Computed values

Within DFT-PBEsol, a (100)-oriented surface of tetragonal RbNa<sub>2</sub>NiO<sub>2</sub> (I4/mmm) (6.9 Å thick layer) is found to have a magnetic moment per atom of 0.17 μB/atom.
A (110)-oriented surface of monoclinic BaCoTaO<sub>5</sub> (C2/c) (10.6 Å thick layer) was studied in DFT-PBEsol, where its E<sub>surf</sub> equals 0.64 J/m².
Pb6Sn2Se2AsTe5 (Cm) (far pair) was studied in MACE-MPA-0 (machine-learned potential), where its defect–defect interaction energy (negative if attractive) equals -0.203 eV.
Within DFT-r2SCAN, V substituting for Fe in FePt3 (P4/mmm) (1 in 8) (remark: doubtful) is found to have a lattice parameter a of 3.892 angstrom, a c-axis length of 3.869 angstrom, a mean dopant-site bond length (CN = 12) of 2.727 angstrom and an atomic volume change ΔΩ/Ω<sub>0</sub> of -0.011 %.
triclinic SnGe<sub>3</sub>STe<sub>2</sub>Se (P1) was studied in SevenNet-l3i5 (machine-learned potential), where its B<sub>0</sub> equals 29 GPa.
Substitutional P on the Cu site in rhombohedral LaCuO<sub>3</sub> (R-3c) (on 1 of 8 sublattice sites) was studied in r2SCAN+SOC (remark: doubtful: it includes the strain energy of another functional's geometry), where its ΔE<sub>sub</sub> equals -5.83 eV.
orthorhombic In<sub>4</sub>AlP<sub>4</sub>As (Imm2) was studied in DFT-r2SCAN, where its lattice parameter a equals 4.134 angstrom, its b-axis lattice constant equals 4.144 angstrom and its c-axis length equals 29.33 angstrom.
Within EV93, a (11-20)-oriented surface of rhombohedral CdInAsS (R3m) (6.3 Å thick layer) is found to have a CBM depth below vacuum of 3.58 eV.
A (100)-oriented surface of monoclinic AgMnO<sub>2</sub> (C2/m) (10.7 Å thick layer) was studied in DFT-r2SCAN (remark: not the ground state), where its E<sub>surf</sub> equals 0.42 J/m².
Neutral In on the Br site (4-fold site) in monoclinic SrInClBr<sub>2</sub> (P2<sub>1</sub>/m) (supercell of 30 atoms) was studied in DFT-PBEsol (remark: doubtful: the cell, or its vacuum, may be too small for this result), where its calculated width of the largest electronic gap close to E<sub>F</sub> equals 0.710 eV and its calculated HOMO-LUMO gap equals 0.259 eV.
rhombohedral Ga<sub>3</sub>Al<sub>2</sub>N<sub>2</sub>As<sub>3</sub> (R3m) was studied in DFT-r2SCAN, where its formation energy from the elements equals -0.32 eV per atom.
Substitutional Pb on the Si site (site 2 of 9) in orthorhombic GeSi<sub>9</sub>C<sub>2</sub> (Pmm2) (on 1 of 36 sublattice sites) was studied in TASK, where its near-Fermi-level density of states (DOS, window half-width ≈ 0.4 eV) equals 0.035 states/eV per atom.